Calculated properties

CCSD(T) embedded in RPA+ run on corundum aluminium oxide, diffusion of O-site N via O vacancies, +1 charge state (remark: this method missed its lab check) finished: migration barrier (in all three dimensions) = 2.74 eV
r2SCAN with HSE06 band edges run on spinel indium zinc sulfide, Zn vacancy (V_Zn), growth conditions giving the lowest defect formation energy (remark: further charges may be stable) finished: formation energy with Fermi level at valence band top (charge +4) = -1.75 eV, formation energy with Fermi level at valence band top (charge +2) = -0.13 eV, formation energy with Fermi level at valence band top (charge +1) = 1.23 eV, formation energy with Fermi level at valence band top (charge 0) = 2.35 eV, formation energy with Fermi level at valence band top (charge -2) = 3.46 eV
r2SCAN+rVV10 with HSE06 band edges run on orthorhombic ordered Hg0.5Cd0.5S (space group Pmn21), Li substitutional on Hg (Li_Hg), growth conditions giving the lowest defect formation energy finished: formation energy with Fermi level at valence band top (charge +1) = 0.52 eV, formation energy with Fermi level at valence band top (charge -1) = 0.95 eV
r2SCAN with HSE06 band edges run on monoclinic Cu2 Se3 Ti1 (space group C2/m), Al substitutional on Ti (Al_Ti) finished: unpaired electrons (charge 0) = 1, unpaired electrons (charge -1) = 0.00
r²SCAN run on (110) tetragonal Cu2 Fe1 Se4 Si1 surface (space group I-42m), Se-terminated, with 2 Cu beneath, from the bulk band edges finished: ionization potential = 5.6 eV
r2SCAN+rVV10 run on (001) triclinic C4H12CaO10 surface (space group P-1), terminated by half a plane of O, with 2 H beneath, from the bulk band edges finished: electron affinity = 2.4 eV
r²SCAN run on (100) monoclinic B2 Mg1 O5 Sr1 surface (space group P21/c), O-terminated, with O and SrB beneath, from the bulk band edges finished: ionization potential = 6.4 eV
r2SCAN on a learned potential's paths run on orthorhombic MgB4 (magnesium tetraboride) (space group Pnma), migration of the Mg vacancy, path: the easiest finished: migration barrier = 0.52 eV
r²SCAN run on (100) cubic Cd1 Yb1 surface (space group Pm-3m), terminated by half a plane of Cd, with Yb beneath finished: outer atoms move out from slab middle (Cd) = -0.04 Å
HSE run on β-silicon nitride, vacancy–O defect pair (V_Si–O_i) (remark: v_Si–O_i(-2) can rearrange into a lower defect; v_Si–O_i can rearrange into a lower defect) finished: net spin moment (charge -2) = 0 μB
r2SCAN with HSE06 band edges run on tetragonal ordered Mg0.25Zn0.75Se (space group I-42m), Mg vacancy (V_Mg) (remark: further charges may be stable) finished: transition level above valence band (-1/-2) = 1.30 eV, transition level below conduction band (-1/-2) = 1.38 eV
r²SCAN run on Lu1.792La0.208O3 (space group Ia-3), disordered solid solution finished: mean nearest neighbour distances (La–O) = 2.39 Å, mean nearest neighbour distances (Lu–O) = 2.24 Å
r²SCAN run on Al8C3N4 (space group R-3m), (10-11) surface, ending in Al over N, Al, C, Al, N, Al and C finished: surface energy = 1.6 J/m2
r2SCAN on a learned potential's paths run on tetragonal ordered Hf0.8Ti0.2C (space group I4/m), migration of the C vacancy, path: the easiest that leads in all three directions finished: migration barrier in all three directions = 4.07 eV
HSE run on PrErH2Cl4 (space group P-6m2), interstitial H (remark: 4f levels left out) finished: transition level above valence band (+1/-1) = 3.57 eV, transition level below conduction band (+1/-1) = 1.43 eV
r2SCAN with HSE06 band edges run on double perovskite Ba2ZnMoO6, H in an interstitial position (H_i), growth conditions giving the lowest defect formation energy (remark: further charges may be stable) finished: formation energy with Fermi level in mid gap = 0.08 eV
r²SCAN run on (111) monoclinic Ba12 O19 V4 surface (space group C2/m), terminated by 2 O, with Ba and BaO2 beneath finished: work function = 2.4 eV
HSE run on (001) orthorhombic Er2 O4 Sr1 surface (space group Pnma), O-terminated, with O and Sr beneath, from the bulk band edges (remark: 4f levels left out) finished: ionization potential = 6.3 eV
r2SCAN with HSE06 band edges run on CaAlTaO5 (space group C2/c), Al vacancy, in the growth that favours it most finished: formation energy with Fermi level at valence band top (charge +3) = 0.18 eV, formation energy with Fermi level at valence band top (charge +2) = 1.54 eV, formation energy with Fermi level at valence band top (charge +1) = 3.21 eV, formation energy with Fermi level at valence band top (charge -2) = 8.66 eV, formation energy with Fermi level at valence band top (charge -3) = 10.63 eV
r2SCAN+rVV10 run on (10-12) hexagonal Al1 Cs6 K3 Sb4 surface (space group P63/mmc), terminated by half a plane of Cs, with Sb, 2 K, Cs, 2 Cs, K, Al, 2 Cs, 2 Sb and 2 Sb beneath finished: surface energy = 0.3 J/m2
r2SCAN with HSE06 band edges run on cubic boron arsenide, N substitutional on As (N_As) finished: emission width at 300 K (hole capture at charge -1) = 0.42 eV
r2SCAN with HSE06 band edges run on AlN (space group F-43m), V on Al's site finished: emission width at 300 K (electron capture at charge +2) = 0.65 eV
r2SCAN+rVV10 run on monoclinic Mo1 O5 Te1 (space group P21/c) finished: energy above hull = 16 meV/atom, cohesive energy = 4.91 eV/atom, density = 5.36 g/cm³, formation energy with spin-orbit coupling = -1.655 eV/atom
DD-RSH-CAM run on Ba(OH)Br (space group Pnma), O vacancy (remark: further charges may be stable) finished: transition level above valence band (+2/0) = 3.36 eV, transition level below conduction band (+2/0) = 4.18 eV